Simulation summary

r²SCAN gives Al3 Ir2 Sc1 (space group P6/mmm, No. 191) (constrained to the YIr2Al3 lattice) a D(E) averaged from about 0.2 eV below to about 0.2 eV above E_F of 0.539 states/eV per atom, an orientationally averaged unscreened plasma frequency of 5.019 eV, an ab-plane unscreened plasma frequency of 3.767 eV, an unscreened plasma frequency along c of 6.870 eV, a direction-averaged ρλ of 12.15 10⁻¹⁶ Ω m² and a basal-plane resistivity scaling figure of merit (ρ_0λ) of 15.30 10⁻¹⁶ Ω m². WC gives C4 Hf3 Ta1 (space group Pm-3m, No. 221) a D(E) averaged from about 0.2 eV below to about 0.2 eV above E_F of 0.194 states/eV per atom. PBEsol predicts that Hf1 N4 V2 W1 (space group Pmm2, No. 25) has a D(E) averaged from about 0.2 eV below to about 0.2 eV above E_F of 0.407 states/eV per atom, an isotropic shear modulus μ (Hill approximation) of 199.4 GPa, a VRH-averaged elastic modulus E of 499.6 GPa, a ν_H of 0.253, a longitudinal sound speed in the polycrystalline material of 7.301 km s⁻¹ and a transverse sound velocity v_t of the polycrystalline aggregate of 4.201 km s⁻¹. PBEsol gives Gd3ScO (space group Pm-3m) (+2.4% biaxial strain in the (001) plane) (remark: not the ground state) a D(E) averaged from about 0.2 eV below to about 0.2 eV above E_F of 1.095 states/eV per atom, a spin polarisation near the Fermi level of -28.35 %, a largest single-site spin moment (m_max) of 6.975 μB, a strain-induced change in total energy of 8.171 meV per atom and an average in-plane normal stress (+ tensile, − compressive) of 2.288 GPa. HSE12+SOC predicts that Ca1 Ga3 Zn2 (space group P6/mmm, No. 191) has a D(E) averaged from about 0.2 eV below to about 0.2 eV above E_F of 0.299 states/eV per atom. HSE12s gives Rh4 Ta3 V1 (space group I4/mmm, No. 139) a D(E) averaged from about 0.2 eV below to about 0.2 eV above E_F of 0.574 states/eV per atom. r²SCAN gives Hf4N (space group Pm-3m) a D(E) averaged from about 0.2 eV below to about 0.2 eV above E_F of 0.823 states/eV per atom, an isotropic shear modulus μ (Hill approximation) of 87.38 GPa, a VRH-averaged elastic modulus E of 220.8 GPa, an elastic stiffness coefficient c11 of 245.4 GPa, an elastic stiffness coefficient c12 of 110.7 GPa and an elastic stiffness coefficient c44 of 104.0 GPa. HSE06 gives Cu5 W1 (space group R32, No. 155) (remark: doubtful: the cells may be in different spin or electronic states, so their differences needn't come from the stated change) a D(E) averaged from about 0.2 eV below to about 0.2 eV above E_F of 0.311 states/eV per atom. optB86b-vdW gives Au1 Cu4 Hf1 (space group F-43m, No. 216) a D(E) averaged from about 0.2 eV below to about 0.2 eV above E_F of 0.511 states/eV per atom. r²SCAN predicts that Mo2 V1 (space group P-3m1, No. 164) has a D(E) averaged from about 0.2 eV below to about 0.2 eV above E_F of 0.539 states/eV per atom, a mean magnitude of the group velocity on the Fermi surface of 6.388 10⁵ m/s, an orientationally averaged unscreened plasma frequency of 7.022 eV, an ab-plane unscreened plasma frequency of 6.630 eV, an unscreened plasma frequency along c of 7.747 eV and a direction-averaged ρλ of 7.717 10⁻¹⁶ Ω m². PBEsol predicts that Ta3WCo2 (space group Fmm2) (-0.75% biaxial strain in the (001) plane) has a D(E) averaged from about 0.2 eV below to about 0.2 eV above E_F of 0.863 states/eV per atom, a strain-induced change in total energy of 1.847 meV per atom and an average in-plane normal stress (+ tensile, − compressive) of -2.688 GPa. WC gives F6 Hg1 Li1 Na1 (space group P312, No. 149) a D(E) averaged from about 0.2 eV below to about 0.2 eV above E_F of 0.888 states/eV per atom. HSE06 gives CaY2InN (space group P4/mmm) a D(E) averaged from about 0.2 eV below to about 0.2 eV above E_F of 0.090 states/eV per atom, an isotropic shear modulus μ (Hill approximation) of 67.00 GPa, a VRH-averaged elastic modulus E of 157.1 GPa, an elastic stiffness coefficient c11 of 167.8 GPa, an elastic stiffness coefficient c12 of 51.43 GPa and an elastic stiffness coefficient c13 of 34.53 GPa. LDA (VWN) gives B2 Ba1 Ir3 (space group P6/mmm, No. 191) a D(E) averaged from about 0.2 eV below to about 0.2 eV above E_F of 0.203 states/eV per atom. r²SCAN+SOC predicts that CrB-type niobium monoboride (+4.5% biaxial strain in (010), no Poisson relaxation) has a D(E) averaged from about 0.2 eV below to about 0.2 eV above E_F of 0.229 states/eV per atom, a mean magnitude of the group velocity on the Fermi surface of 5.386 10⁵ m/s, a strain-induced change in total energy of 89.20 meV per atom and an average in-plane normal stress (+ tensile, − compressive) of 25.11 GPa. HSE03 predicts that beta1-trinickel silicide (+1% uniaxial deformation along [110]) has a D(E) averaged from about 0.2 eV below to about 0.2 eV above E_F of 0.391 states/eV per atom, a mean magnitude of the group velocity on the Fermi surface of 1.915 10⁵ m/s, a strain-induced change in total energy of 0.909 meV per atom and a stress along the uniaxial loading direction (positive for tension) of 2.778 GPa. LDA gives Y2CuAgSn (space group Amm2) a D(E) averaged from about 0.2 eV below to about 0.2 eV above E_F of 0.715 states/eV per atom. PBEsol+SOC gives Al3 Co1 Nb3 Si2 (space group P-62m, No. 189) a D(E) averaged from about 0.2 eV below to about 0.2 eV above E_F of 0.463 states/eV per atom. OFR2 predicts that Ge3 Pb1 (space group P-4m2, No. 115) has a D(E) averaged from about 0.2 eV below to about 0.2 eV above E_F of 0.090 states/eV per atom. r²SCAN+D3(BJ)-ATM+SOC predicts that Bi1 Ga3 S2 Te4 (space group R3m, No. 160) has a D(E) averaged from about 0.2 eV below to about 0.2 eV above E_F of 0.247 states/eV per atom. r²SCAN predicts that Ba2 Ni1 Zn1 (space group R3m, No. 160) has a D(E) averaged from about 0.2 eV below to about 0.2 eV above E_F of 0.840 states/eV per atom and a mean magnitude of the group velocity on the Fermi surface of 2.960 10⁵ m/s. HISS predicts that BaZn (space group P4/mmm) (on the lattice of BaMg) has a D(E) averaged from about 0.2 eV below to about 0.2 eV above E_F of 0.777 states/eV per atom and a mean magnitude of the group velocity on the Fermi surface of 5.649 10⁵ m/s. HSE06 predicts that Cr3Si-type V3Pt (+1.5% [110] uniaxial strain, lateral dimensions fixed) has a D(E) averaged from about 0.2 eV below to about 0.2 eV above E_F of 0.934 states/eV per atom, a strain-induced change in total energy of 3.668 meV per atom and a stress along the uniaxial loading direction (positive for tension) of 5.814 GPa. BEEF-vdW predicts that Ge2 Si4 W1 Zr2 (space group C222, No. 21) has a D(E) averaged from about 0.2 eV below to about 0.2 eV above E_F of 0.261 states/eV per atom.